Computed values

With DFT-r2SCAN, we obtain for a neutral molybdenum antisite on the tungsten site (Mo_W) in cubic RuMoWV (space group F-43m, #216) (32-atom simulation cell) a density of electronic states g(E) within roughly 0.4 eV on either side of the Fermi level of 0.937 states/eV per atom. With rVV10, we obtain for a substitutional antimony impurity at the sulfur site (SbS) (next to 1 Nb and 2 Ta) in orthorhombic WNb2TaS8 (space group Pmm2, #25) (1/16 substitution) a density of electronic states g(E) within roughly 0.4 eV on either side of the Fermi level of 0.566 states/eV per atom. Calculations on a neutral vacancy on the gallium sublattice (VGa) (4-fold site) in trigonal Al4Ga2N3As3 (space group P3m1, #156) (36-atom simulation cell) with DFT (LDA) yield a density of electronic states g(E) within roughly 0.4 eV on either side of the Fermi level of 0.131 states/eV per atom. Calculations on a substitutional manganese impurity at the chromium site (MnCr) in tetragonal Al3Cr (space group I4/mmm, #139) (1/8 substitution) with DFT-PBEsol yield a density of electronic states g(E) within roughly 0.4 eV on either side of the Fermi level of 0.381 states/eV per atom, a degree of spin polarisation around E_F of -7.73 %, a net magnetic moment of the simulation cell (spin only) of 0.182 μB and a highest spin moment of any atom of 2.166 μB. With mBEEF, we obtain for a neutral indium antisite on the bismuth site (InBi) in tetragonal BiInAu4Sb2 (space group I4/mmm, #139) (32-atom simulation cell) a density of electronic states g(E) within roughly 0.4 eV on either side of the Fermi level of 0.450 states/eV per atom. Calculations on A15 V3Ge with vdW-DF3-opt1 yield a density of electronic states g(E) within roughly 0.4 eV on either side of the Fermi level of 1.281 states/eV per atom. With DFT-r2SCAN, we obtain for a neutral vacancy on the lanthanum sublattice (VLa) (next to 6 S) in trigonal La3SeS2 (space group P-3m1, #164) (24-atom simulation cell) a density of electronic states g(E) within roughly 0.4 eV on either side of the Fermi level of 0.500 states/eV per atom. With DFT-r2SCAN, we obtain for a neutral vacancy on the platinum sublattice (VPt) (12-fold site) in tetragonal Pt5CrAs (space group P4/mmm, #123) (28-atom simulation cell) a density of electronic states g(E) within roughly 0.4 eV on either side of the Fermi level of 0.657 states/eV per atom, a degree of spin polarisation around E_F of 58.01 %, a net magnetic moment of the simulation cell (spin only) of 13.48 μB and a highest spin moment of any atom of 3.304 μB. With DFT-r2SCAN, we obtain for a substitutional nickel impurity at the aluminum site (NiAl) in cubic AlGaPdRu (space group F-43m, #216) (12.5% Ni doping) a density of electronic states g(E) within roughly 0.4 eV on either side of the Fermi level of 0.387 states/eV per atom. Calculations on a neutral gold antisite on the zinc site (AuZn) in rhombohedral Zn2Au4ScMg (space group R-3m, #166) (32-atom simulation cell) with OFR2 yield a density of electronic states g(E) within roughly 0.4 eV on either side of the Fermi level of 0.336 states/eV per atom. Calculations on tetragonal Al2RhRu2Ta (space group P4mm, #99) with AM05 yield a density of electronic states g(E) within roughly 0.4 eV on either side of the Fermi level of 0.434 states/eV per atom. Calculations on a substitutional zinc impurity at the platinum site (ZnPt) in trigonal In2PtMg6 (space group P31m, #157) (1/6 substitution) with DFT-PBEsol yield a density of electronic states g(E) within roughly 0.4 eV on either side of the Fermi level of 0.363 states/eV per atom.